Calculated properties

We ran r²SCAN+rVV10 on a gain peak (mostly the antisymmetric C-H stretch of CH2 bonded to two C) in the infrared difference spectrum (after less before, reacting groups only, field normal to the surface, 20 cm-1 line width) of the step O-H* + SiMe3(NC4H8) → O-SiMe2(NC4H8)* + CH4 on amorphous SiO2 surface carrying 4.1 × 10¹⁴ OH/cm² (1.5 nm² surface cell) (remark: not checked against measurements; one small patch, and a learned potential made the glass; the product may have lower forms) and found that its IR band strength gained per cell, quoted for a single line with the same peak height is 22 km/mol.

When a gain peak (mostly the O-H stretch of hydrogen-bonded OH bonded to two Hf; the lower in wavenumber of 2 such) in the infrared difference spectrum (after less before, reacting groups only, field normal to the surface, 20 cm-1 line width) of the step O-H* + (O)2HfCl2* → (O)3HfCl* + HCl (earlier: HfCl4 binds at O-H and loses Cl as HCl, then the grafted group loses Cl as HCl to another O-H; one surface proton had also moved) on hydroxyl-covered monoclinic HfO2(001) with 7.6 bridged OH groups per nm² (1.1 nm² surface cell) is calculated with r²SCAN+rVV10 (remark: not checked against measurements; the product may have lower forms), the IR band strength gained per cell, quoted for a single line with the same peak height is 3.0 km/mol.

We ran r²SCAN+rVV10 on a gain peak (mostly the Si-H stretch of SiH bonded to B, two Si and Sn) in the infrared difference spectrum (after less before, reacting groups only, field normal to the surface, 20 cm-1 line width) of the step BH3(g) → BH2* + H* (at the two atoms of one dimer (bare Si and bare Sn)) on bare silicon (001) surface with a 2×1 reconstruction (2.4 nm² surface cell) (remark: not checked against measurements; the product may have lower forms) and found that its IR band strength gained per cell, quoted for a single line with the same peak height is 4.2 km/mol.

We ran r²SCAN+rVV10 on a gain peak (mostly the antisymmetric deformation of CH3 bonded to Ru and Si) in the infrared difference spectrum (after less before, reacting groups only, field normal to the surface, 20 cm-1 line width) of the step SiHMe3 → SiMe3* + H* on adsorbate-free Ru(0001) (1.0 nm² surface cell) (remark: not checked against measurements; the product may have lower forms) and found that its IR band strength gained per cell, quoted for a single line with the same peak height is 1.8 km/mol.